Calculations on the elementary step MoOCl4* → MoCl4* + O* on tetragonal MoSi2(112) (Si termination) with CH3 pre-adsorbed at 6.5 per nm² (slab area 1.24 × 10⁻¹⁴ cm² per cell) with harmonic transition-state theory on rev-vdW-DF2 (remark: this method missed its lab check on clean surfaces' barriers; the layer has a lower arrangement that the search missed; the saddle has no imaginary mode on a rigid slab; the surface itself rearranges; the layer rearranges into a higher form than its reference, and a lower one may exist; may include a further rebuilding of the surface; any barrier to entering the layer is left out; may be too fast, as any rise to the separated fragments isn't counted) yield a log10 γ (reaction probability per gas-phase collision with the surface, no blocking by the layer, 300 °C) of -6.0.
Calculations on the reaction SiH2I2* → SiHI2* + H* on Ni/Si-terminated NiSi(111) precovered with 2.6 PF3 per nm² (1.16 nm² cell) with harmonic transition-state theory on r2SCAN+rVV10//rev-vdW-DF2 (remark: the same calculation in rev-vdW-DF2 missed its lab check on clean surfaces' barriers; the barrier may be too high, as the path starts above the reactants' lowest state; the layer rearranges into a higher form than its reference, and a lower one may exist; any barrier to entering the layer is left out) yield a log10 γ (reaction probability per gas-phase collision with the surface, no blocking by the layer, 300 °C) of -5.4.
With harmonic transition-state theory on optB88-vdW//rev-vdW-DF2, we obtain for SiH3N(CH3)2(ad) → SiH2N(CH3)2(ad) + H(ad) on Co/Si-terminated CoSi(100) precovered with CH2CHCH2 at 3.4 × 10¹⁴ cm⁻² (slab area 1.17 × 10⁻¹⁴ cm² per cell) (remark: the same calculation in rev-vdW-DF2 missed its lab check on clean surfaces' barriers; the barrier may be too high, as the path starts above the reactants' lowest state; the layer rearranges into a higher form than its reference, and a lower one may exist; may be too fast, as any rise to the separated fragments isn't counted) a log10 γ (reaction probability per gas-phase collision with the surface, no blocking by the layer, 300 °C) of -2.8.
Calculations on the reaction Mo((CH3)3CN)2(N(CH3)2)2* → Mo(CH3C(CH2)(CH3)N)((CH3)3CN)(N(CH3)2)2* + H* on Mo(321) precovered with 7.8 O per nm² (1.67 nm² cell) with harmonic transition-state theory on r2SCAN+rVV10//rev-vdW-DF2 (remark: the same calculation in rev-vdW-DF2 missed its lab check on clean surfaces' barriers; the layer rearranges into a higher form than its reference, and a lower one may exist; may be too fast, as any rise to the separated fragments isn't counted) yield a log10 γ (reaction probability per gas-phase collision with the surface, no blocking by the layer, 300 °C) of 0.0.
With harmonic transition-state theory on RPBE//rev-vdW-DF2, we obtain for SiH3N(CH3)2(ads) → SiH2N(CH3)2(ads) + H(ads) on WSi2(112) (tetragonal, Si termination, O precoverage 12.9 nm⁻²) (slab area 1.24 × 10⁻¹⁴ cm² per cell) (remark: the surface itself rearranges; may include a further rebuilding of the surface; any barrier to entering the layer is left out; may be too fast, as any rise to the separated fragments isn't counted) a log10 γ (reaction probability per gas-phase collision with the surface, no blocking by the layer, 300 °C) of -18.1.
With harmonic transition-state theory on RPBE//rev-vdW-DF2, we obtain for the reaction Ru(EtCp)(dmpd)* → Ru(CH3C(CH)CHC(CH2)CH3)(EtCp)* + H* on Ru(10-15) precovered with 5.9 NH per nm² (1.69 nm² cell, dmpd: 2,4-dimethylpentadienyl) (remark: the layer rearranges into a higher form than its reference, and a lower one may exist; the search may have missed a lower arrangement of the layer; may be too fast, as any rise to the separated fragments isn't counted) a log10 γ (reaction probability per gas-phase collision with the surface, no blocking by the layer, 300 °C) of -11.9.
Calculations on NbF5(a) → NbF4(a) + F(a) on Si-terminated NbSi2(10-12) predosed to a coverage of 5.2 I atoms/nm² (slab area 1.53 × 10⁻¹⁴ cm² per cell) with harmonic transition-state theory on rev-vdW-DF2 (remark: this method missed its lab check on clean surfaces' barriers; any barrier to entering the layer is left out; the saddle is mainly another motion than the bond's breaking; may be too fast, as any rise to the separated fragments isn't counted) yield a log10 γ (reaction probability per gas-phase collision with the surface, no blocking by the layer, 300 °C) of -2.9.
With harmonic transition-state theory on rev-vdW-DF2, we obtain for SiH3CH3(a) → SiH2CH3(a) + H(a) on Si-terminated Mo3Si(110) predosed to a coverage of 17.0 O atoms/nm² (slab area 1.35 × 10⁻¹⁴ cm² per cell) (remark: this method missed its lab check on clean surfaces' barriers; the layer has a lower arrangement that the search missed; the surface itself rearranges; counts from the reactant's rearranged layer; the top may be too high, as its layer is in a higher form than the reactant's; the search may have missed a lower arrangement of the layer; may include a further rebuilding of the surface) a log10 γ (reaction probability per gas-phase collision with the surface, no blocking by the layer, 300 °C) of -6.9.
With harmonic transition-state theory on rev-vdW-DF2, we obtain for the reaction TiBr4* → TiBr3* + Br* on Al-terminated γ-TiAl(110) precovered with 8.8 CH3 per nm² (slab area 1.37 × 10⁻¹⁴ cm² per cell) (remark: this method missed its lab check on clean surfaces' barriers; the surface itself rearranges; counts from the reactant's rearranged layer; the top may be too high, as its layer is in a higher form than the reactant's; the search may have missed a lower arrangement of the layer; may include a further rebuilding of the surface; the layer is metastable; only an estimate, as no saddle converged; may be too fast, as any rise to the separated fragments isn't counted) a log10 γ (reaction probability per gas-phase collision with the surface, no blocking by the layer, 300 °C) of -8.0.
Calculations on *HCHO → *CH2 + *O on PF3*-precovered Ir(111), 2.9 PF3* nm⁻² (slab area 1.03 × 10⁻¹⁴ cm² per cell) with harmonic transition-state theory on optB88-vdW//rev-vdW-DF2 (remark: the same calculation in rev-vdW-DF2 missed its lab check on clean surfaces' barriers; any barrier to entering the layer is left out) yield a log10 γ (reaction probability per gas-phase collision with the surface, no blocking by the layer, 300 °C) of -3.9.
With harmonic transition-state theory on rev-vdW-DF2, we obtain for SiHCl3* → SiCl3* + H* on the Si-terminated CoSi2(111) surface with 3.4 acac/nm² preadsorbed (1.49 nm² cell, acac: acetylacetonate) (remark: this method missed its lab check on clean surfaces' barriers; the layer has a lower arrangement that the search missed; counts from the reactant's rearranged layer; the barrier may be too low, as DFT didn't follow the whole path; a lower path may have been missed; may be too fast, as any rise to the separated fragments isn't counted) a log10 γ (reaction probability per gas-phase collision with the surface, no blocking by the layer, 300 °C) of -19.0.
Calculations on AlH(CH3)2* → AlH(CH3)* + CH3* on Al-terminated θ-CuAl2(001) with 9.6 preadsorbed Cl atoms per nm² (slab area 1.46 × 10⁻¹⁴ cm² per cell) with harmonic transition-state theory on optB88-vdW//rev-vdW-DF2 (remark: the same calculation in rev-vdW-DF2 missed its lab check on clean surfaces' barriers; the layer has a lower arrangement that the search missed; the barrier may be too high, as the path starts above the reactants' lowest state; the surface itself rearranges; the layer rearranges into a higher form than its reference, and a lower one may exist; may include a further rebuilding of the surface; any barrier to entering the layer is left out) yield a log10 γ (reaction probability per gas-phase collision with the surface, no blocking by the layer, 300 °C) of -6.3.
Calculations on SiCl4(ad) → SiCl3(ad) + Cl(ad) on RuSi(110) (CsCl prototype, Ru/Si-terminated) with PF3 precoverage 3.1 nm⁻² (slab area 0.97 × 10⁻¹⁴ cm² per cell) with harmonic transition-state theory on RPBE//rev-vdW-DF2 (remark: DFT didn't follow the whole path; may be too fast, as any rise to the separated fragments isn't counted) yield a log10 γ (reaction probability per gas-phase collision with the surface, no blocking by the layer, 300 °C) of -25.0.
Calculations on the elementary step TaCl5* → TaCl4* + Cl* on the Al-terminated (110) surface of Al3Ta at a preadsorbed Al coverage of 17.2 nm⁻² (slab area 1.4 × 10⁻¹⁴ cm² per cell) with harmonic transition-state theory on rev-vdW-DF2 (remark: this method missed its lab check on clean surfaces' barriers; no saddle was found on the path; may be too fast, as any rise to the separated fragments isn't counted) yield a reactive sticking coefficient at 300 °C (log10) of 0.0.
With harmonic transition-state theory on r2SCAN+rVV10//rev-vdW-DF2, we obtain for RhH(CO)4(ads) → Rh(CO)4(ads) + H(ads) on Rh(111) at a H precoverage of 9.9 nm⁻² (slab area 1.01 × 10⁻¹⁴ cm² per cell) (remark: the same calculation in rev-vdW-DF2 missed its lab check on clean surfaces' barriers; the slab's lower magnetic state isn't used; may be too fast, as any rise to the separated fragments isn't counted) a log10 γ (reaction probability per gas-phase collision with the surface, no blocking by the layer, 300 °C) of 0.0.
With harmonic transition-state theory on RPBE//rev-vdW-DF2, we obtain for the reaction Ru(tmm)(CO)3* → Ru(CH2C(CH)CH2)(CO)3* + H* on Al-terminated RuAl(100) precovered with 22.3 Ru per nm² (1.61 nm² cell, tmm: trimethylenemethane) (remark: the program warned about an electronic state; the search may have missed a lower arrangement of the layer; may be too fast, as any rise to the separated fragments isn't counted) a reactive sticking coefficient at 300 °C (log10) of 0.0.
Calculations on Al(CH3)2Cl(ad) → Al(CH3)2(ad) + Cl(ad) on Al/Rh-terminated RhAl(110) precovered with 15.8 × 10¹⁴ Rh atoms/cm² (slab area 1.01 × 10⁻¹⁴ cm² per cell) with harmonic transition-state theory on r2SCAN+rVV10//rev-vdW-DF2 (remark: the same calculation in rev-vdW-DF2 missed its lab check on clean surfaces' barriers; may be too fast, as any rise to the separated fragments isn't counted) yield a reactive sticking coefficient at 300 °C (log10) of 0.0.
Calculations on the reaction Sc(Me-amd)3* → Sc(CH3NC(CH3)NCH2)(Me-amd)2* + H* on Al/Sc-terminated Al3Sc(111) precovered with 10.3 Sc per nm² (2.03 nm² cell, Me-amd: N,N'-dimethylacetamidinate) with harmonic transition-state theory on r2SCAN+rVV10//rev-vdW-DF2 (remark: the same calculation in rev-vdW-DF2 missed its lab check on clean surfaces' barriers; the barrier may be too high, as the path starts above the reactants' lowest state; the surface itself rearranges; may be too fast, as any rise to the separated fragments isn't counted) yield a reactive sticking coefficient at 300 °C (log10) of 0.0.
With harmonic transition-state theory on rev-vdW-DF2, we obtain for the reaction AlH3(N(CH3)3)* → AlH3* + N(CH3)3* on Al-terminated Al3Ti(110) precovered with 3.6 N(CH3)2 per nm² (slab area 1.4 × 10⁻¹⁴ cm² per cell) (remark: this method missed its lab check on clean surfaces' barriers; getting through the layer probably has a higher barrier; no saddle, as the path falls straight to the products; may be too fast, as any rise to the separated fragments isn't counted) a log10 γ (reaction probability per gas-phase collision with the surface, no blocking by the layer, 300 °C) of -0.4.
With harmonic transition-state theory on RPBE//rev-vdW-DF2, we obtain for the reaction Ni(CH2CHCH2)2* → Ni(CH2CHCH2)* + CH2CHCH2* on Si-terminated NiSi2(111) precovered with 2.6 N(CH3)2 per nm² (1.15 nm² cell) (remark: may be too fast, as any rise to the separated fragments isn't counted) a log10 γ (reaction probability per gas-phase collision with the surface, no blocking by the layer, 300 °C) of -10.0.
With harmonic transition-state theory on optB88-vdW//rev-vdW-DF2, we obtain for the reaction Ni(iPr-amd)2* → Ni(CH3CH(CH3)NC(CH3)NC(CH3)CH3)(iPr-amd)* + H* on Al/Ni-terminated NiAl(110) precovered with 1.8 CH3CH(CH2)CH3 per nm² (1.64 nm² cell, iPr-amd: N,N'-diisopropylacetamidinate) (remark: the same calculation in rev-vdW-DF2 missed its lab check on clean surfaces' barriers; any barrier to entering the layer is left out; may be too fast, as any rise to the separated fragments isn't counted) a log10 γ (reaction probability per gas-phase collision with the surface, no blocking by the layer, 300 °C) of -0.1.
Calculations on SiH2I2* → SiHI2* + H* on Si-terminated RhSi(011) (MnP type, b < a < c) with 8.8 Cl nm⁻² preadsorbed (slab area 1.58 × 10⁻¹⁴ cm² per cell) with harmonic transition-state theory on optB88-vdW//rev-vdW-DF2 (remark: the same calculation in rev-vdW-DF2 missed its lab check on clean surfaces' barriers; any barrier to entering the layer is left out; no saddle, and the path may rise further) yield a log10 γ (reaction probability per gas-phase collision with the surface, no blocking by the layer, 300 °C) of -4.7.